orthorhombic In4NAs2Sb in Pmm2 by PET-OMAD-S (machine-learned potential) -> ΔEf 0.04 eV atom⁻¹
Hf2SnSiO8 in Pmm2 by vdW-DF-cx -> ΔEf -2.59 eV atom⁻¹
NiCu in P-6m2 by DFT (PBE) (remark: doubtful: it includes the strain energy of another functional's geometry) -> ΔEf 0.05 eV atom⁻¹
C40 niobium disilicide in P6422 by DFT (PBEsol) -> ΔEf -0.66 eV atom⁻¹ [experiment: formation enthalpy -138.1 kJ/mol (hexagonal, 298 K)]
Ru4IrCu3Al6 in Amm2 by PET-OMAD-S (machine-learned potential) -> ΔEf -0.45 eV atom⁻¹
In2AlGa5As8 in Cm by DFT (r2SCAN) -> ΔEf -0.44 eV atom⁻¹
orthorhombic TaTiSi4 in F222 by rSCAN (remark: doubtful: it includes the strain energy of another functional's geometry) -> ΔEf -0.49 eV atom⁻¹
NdCo2Ge2 in I4/mmm by DFT (PBEsol) (remark: not the ground state) -> ΔEf -0.62 eV atom⁻¹
orthorhombic ordered NiSi0.5Ge0.5 in Pmc21 by r2SCAN+rVV10 (remark: doubtful: it includes the strain energy of another functional's geometry) -> ΔEf -0.37 eV atom⁻¹
trigonal Cu3Ni4Co3 in P3m1 by PET-OMat-S (machine-learned potential) -> ΔEf 0.02 eV atom⁻¹
orthorhombic Pt2Pd2Ni2Si3 in Amm2 by WC (remark: doubtful: it includes the strain energy of another functional's geometry) -> ΔEf -0.61 eV atom⁻¹
orthorhombic BiNa2SbSe4 in Imma by revPBE+D3(BJ) (remark: doubtful: it includes the strain energy of another functional's geometry) -> ΔEf -0.71 eV atom⁻¹
hexagonal Ru3W in P63/mmc by PET-OMAD-S (machine-learned potential) -> ΔEf -0.08 eV atom⁻¹
trigonal PtSeTe in P3m1 by DFT (PBEsol) -> ΔEf -0.41 eV atom⁻¹
monoclinic ordered Hf0.5Zr0.5S1.5Se0.5 in Pm by rev-vdW-DF2 (remark: doubtful: it includes the strain energy of another functional's geometry) -> ΔEf -1.68 eV atom⁻¹
trigonal ordered Mg1.5Zn0.5Si0.5Ge0.5O4 in P3m1 by MACE-MPA-0+D3(BJ) (machine-learned potential) -> ΔEf -2.52 eV atom⁻¹
monoclinic GaAl2Sb3 in Cc by PET-OMAD-S (machine-learned potential) -> ΔEf -0.11 eV atom⁻¹
trigonal PtSn2Hf2Se10 in P3m1 by rev-vdW-DF2 -> ΔEf -0.74 eV atom⁻¹
chalcopyrite cadmium germanium arsenide in I-42d by SevenNet-l3i5 (machine-learned potential) -> ΔEf -0.10 eV atom⁻¹ [experiment: formation enthalpy -64.8 kJ/mol]
monoclinic Al3YN4 in C2/m by MACE-MPA-0 (machine-learned potential) -> ΔEf -1.19 eV atom⁻¹
monoclinic Ga4Ru3 in C2/m by DFT (PBE) (remark: doubtful: it includes the strain energy of another functional's geometry) -> ΔEf -0.03 eV atom⁻¹
beta-Y2Si2O7 in C2/m by DFT (r2SCAN) -> ΔEf -3.51 eV atom⁻¹
orthorhombic bismuth sulfide by PET-OMat-S (machine-learned potential) -> ΔEf -0.35 eV atom⁻¹ [experiment: formation enthalpy -143 kJ/mol (298 K)]
CaGaN in P4/nmm by DFT (PBE) (remark: doubtful: it includes the strain energy of another functional's geometry) -> ΔEf -0.64 eV atom⁻¹